The complex formed by a N-on-O substitution and a N-on-O substitution in rhombohedral perovskite LaAlO3 (defect charge of 0) was studied in r2SCAN, where its QTAIM charge of a single Al atom 1.7 Å away from the defect centre equals 2.49 e, its avg. Bader charge (2 La sites, 2.3 Å from defect center) equals 2.08 e, its avg. Bader charge (2 O sites, 2.6 Å from defect center) equals -1.54 e, its QTAIM charge of a single Al atom 2.8 Å away from the defect centre equals 2.51 e, its QTAIM charge of a single O atom 2.8 Å away from the defect centre equals -1.56 e and its QTAIM charge of a single Al atom 3.1 Å away from the defect centre equals 2.50 e. The complex formed by a Ge-on-Al substitution and a S-on-N substitution in wurtzite AlN (charge -2, atom: Al with 3 N at 1.85 to 1.88 Å and 1 S at 2.22 Å, 2.2 Å from the defect) was studied in r2SCAN, where its net Bader charge on Al in the ground state equals 2.38 e and its shift in the QTAIM atomic charge of Al from its value in the defect-free crystal equals -0.03 e. The complex formed by a F-on-O substitution and an Y-on-Al substitution in α-Al2O3 in R-3c, no. 167 (defect charge of -1) was studied in r2SCAN, where its QTAIM charge of a single Al atom 2.2 Å away from the defect centre equals 2.50 e, its QTAIM charge of a single Al atom 2.3 Å away from the defect centre equals 2.39 e, its QTAIM charge of a single O atom 2.3 Å away from the defect centre equals -1.62 e, its QTAIM charge of a single O atom 2.5 Å away from the defect centre equals -1.63 e, its QTAIM charge of a single Al atom 2.5 Å away from the defect centre equals 1.48 e and its QTAIM charge of a single O atom 2.6 Å away from the defect centre equals -1.62 e. Within r2SCAN on r2SCAN+rVV10 geometries, an Al atom (in AlCl2; bonded to 2 Cl, and to 2 O of the surface) of the adsorbed product of the step O-H* + AlCl3 → O-AlCl2* + HCl on hydroxylated hexagonal (wurtzite) ZnO(10-10) with terminal OH at 3.0, bridging OH at 3.0 and H2O at 3.0 per nm² (coverage = 0.75/nm2) (remark: the product may have lower forms) is found to have a net Bader charge of the aluminum atom in the ground state of 2.43 e, a q_Bader(Al) with the core hole (hole charge included) of 2.75 e and a Bader electron gain ΔN of the adsorbate in response to core ionization (overestimates the transferred charge) of 0.33. A surface Al atom (bonded to 6 Al, and to Cl of the adsorbate; 0.3 Å above the adsorbate-free surface's top heavy atom; one of 4 alike) beside intact adsorbed MoCl5 on Al(111) (clean surface) (coverage = 0.91/nm2) was studied in r2SCAN on r2SCAN+rVV10 geometries (remark: may be in another magnetic state), where its net Bader charge of the aluminum atom in the ground state equals 0.61 e and its q_Bader(Al) with the core hole (hole charge included) equals -0.60 e. Within r2SCAN, Al_i diffusion in cubic HfC in Fm-3m, no. 225 is found to have a Bader charge of Al in the lowest-energy configuration of 2.27 e, a μ(Al) in the lowest-energy state of 0 Bohr magnetons, a relaxation volume Ω_rel of the lowest-energy state of 18.1 Å³, a nearest aluminum-carbon separation in the lowest-energy state of 1.97 angstrom and a nearest aluminum-hafnium separation in the lowest-energy state of 2.36 angstrom. Within r2SCAN, an Al atom dissolved interstitially in amorphous Al2SiO5 (q = 0 e, averaged over the simulation cells) (remark: a learned potential made the glass) is found to have a Bader atomic charge of Al at the TS of the hop of 1.46 e. The complex formed by an Al-on-Zr substitution and an Al-on-Zr substitution in m-ZrO2 (charge 0, atom: Al with 6 O at 1.84 to 2.20 Å, part of the defect) was studied in r2SCAN, where its net Bader charge on Al in the ground state equals 2.51 e. An Al atom (bonded to 9 Pt of the surface) of the adsorbed product of the step AlMe2* → AlMe* + Me* (earlier: AlMe3 monomer dissociates at its bond to Me) on Pt(111) (clean surface) (coverage = 0.94/nm2) was studied in r2SCAN on r2SCAN+rVV10 geometries (remark: one Me had left the Al atom beforehand, which the equation doesn't show; the program warned about the relaxation's electronic state; the product may have lower forms), where its net Bader charge of the aluminum atom in the ground state equals 2.15 e, its q_Bader(Al) with the core hole (hole charge included) equals 1.22 e and its Bader electron gain ΔN of the adsorbate in response to core ionization (overestimates the transferred charge) equals 1.93. Within r2SCAN, the complex formed by an Al-on-Ga substitution and Li in an interstitial position in wurtzite GaN (charge +1, atom: Al with 4 N at 1.89 to 1.92 Å, part of the defect) is found to have a net Bader charge on Al in the ground state of 2.41 e.